{"formula": "TlGaSSe", "sg": "#186", "case": "+1.2% equibiaxial strain in (0001)", "xc": "rVV10", "strain energy per atom [meV/atom]": 1.723, "mean in-plane stress σ∥ (positive = tensile) [GPa]": 0.832}
{"formula": "HfZrO4", "sg": "I-4m2", "case": "+1.5% biaxial strain in the (001) plane", "xc": "PET-MAD-S 1.6 (machine-learned potential)", "strain energy per atom [meV/atom]": 5.348, "mean in-plane stress σ∥ (positive = tensile) [GPa]": 4.024}